Computed values

At the r²SCAN+rVV10 level, the band of the rock of CH3 bonded to C (the lower in wavenumber of 2 such; 2 modes per cell) at the reacting site after the step O-H* + Hf(MeCp)2Me(OMe) → O-Hf(MeCp)2Me* + MeOH on Q³ α-cristobalite SiO2(101) surface (4.9 SiOH nm⁻²) (in-plane cell area of 1.6 nm²) (remark: such values missed their lab check in r2SCAN+rVV10; the product may have lower forms) shows a harmonic wavenumber of the lowest mode in the band of 988 cm⁻¹ and a harmonic wavenumber of the highest mode in the band of 994 cm⁻¹.